DFT results

formula	space group	method	remark	result
WCo2Ni	I4/mmm, #139	r2SCAN	-	shear modulus 122 GPa; Young's modulus 308 GPa; Poisson ratio 0.26; density 12.8 g/cm³; hydrostatic bulk modulus 215 GPa; universal anisotropy index 1.2
C7H10FN3O3S	P-1, #2	r²SCAN+rVV10	-	electrons per atom (filled shells, N 2p) 4.2; band centre from the valence band top (filled shells, N 2p) -5.23 eV; electrons per atom (filled shells, S 3p) 1.5; band centre from the valence band top (filled shells, S 3p) -6.89 eV; electrons per atom (filled shells, F 2p) 5.3; band centre from the valence band top (filled shells, F 2p) -5.58 eV
Fe2Pd5	C2/c, #15	r2SCAN	-	elastic constant (C44) 41.0 GPa; elastic constant (C55) 68.9 GPa; elastic constant (C66) 46.4 GPa; elastic constant (C15) 12.7 GPa; elastic constant (C25) -16.7 GPa; elastic constant (C35) 9.1 GPa
TiMnIr6	P4/mmm, #123	r2SCAN	-	formation energy -0.50 eV/atom
Sr2NiCu3Sb4	P-4m2, #115	r2SCAN	-	states at the Fermi level per eV per atom of its element (Sr 4d) 0.27; states at the Fermi level per eV per atom of its element (Ni 3d) 1.02; states at the Fermi level per eV per atom of its element (Cu 3d) 0.12; states at the Fermi level per eV per atom of its element (Sb 5s) 0.036; states at the Fermi level per eV per atom of its element (Sb 5p) 0.46
Nb3Al3C	Fd-3m, #227	r2SCAN	metallic, and in good metals electrons carry most of the heat	electronic thermal conductivity by Wiedemann Franz at 300 K 9.6 W/(m K); bulk over shear modulus 1.57; longitudinal sound speed 7.59 km/s; transverse sound speed 4.46 km/s; mean sound speed 4.94 km/s; Debye temperature 601 K; minimum lattice thermal conductivity 1.5 W/(m K)
Co4Ta2O9	P-3c1	r²SCAN+U	-	electron effective mass 13.00 m_e
TlMnP3O9	Pnma, #62	r²SCAN+U shifted to the HSE06 gap	-	onset of direct absorption at 1 per μm 5.34 eV; calculated onset above band gap 0.09 eV; onset of direct absorption at 10 per μm 6.90 eV; direct absorption at 589 nm 0.00 per μm; efficiency of an ideal solar cell 0.5 μm thick by direct absorption 0.0 %
V4W5Mo2	C2/m, #12	r2SCAN	-	electrons per atom (filled shells, V 3d) 3.9; band centre from the Fermi level (filled shells, V 3d) -1.58 eV; electrons per atom (filled shells, W 5d) 5.0; band centre from the Fermi level (filled shells, W 5d) -2.56 eV; electrons per atom (filled shells, Mo 4d) 5.3; band centre from the Fermi level (filled shells, Mo 4d) -2.54 eV
C7H9N2NaO6	P-1, #2	r²SCAN+rVV10	-	elastic constant (C11) 33.9 GPa; elastic constant (C12) 14.1 GPa; elastic constant (C13) 13.3 GPa; elastic constant (C22) 45.5 GPa; elastic constant (C23) 20.8 GPa; elastic constant (C33) 59.7 GPa
NaCa2PuO6	P21/c, #14	r2SCAN	-	effective density of valence states at 300 K 2.9e+20 per cm³; distance to the next valence band of its spin 0.01 eV; distance to the valence top of the other spin 0.07 eV
LiPO2F2	C2/c	r2SCAN	-	distance to the next valence band 0.00 eV
CdBi2	I4/mmm, #139	r²SCAN+rVV10	-	permittivity at 633 nm (ε1) -18; permittivity at 633 nm (ε2) 18
AgInS2	R-3m, #166	r²SCAN shifted to the HSE06 gap	-	calculated onset above band gap 0.91 eV; onset of direct absorption at 10 per μm 3.38 eV; direct absorption at 589 nm 0.00 per μm; efficiency of an ideal solar cell 0.5 μm thick by direct absorption 7.7 %
Sc4IrGe8	Pmm2, #25	r2SCAN	-	mean interband ε2 from 800 to 2500 nm 48
TbFe4Al9Si6	P42/nmc, #137	r2SCAN	-	states at the Fermi level 0.049 per eV per atom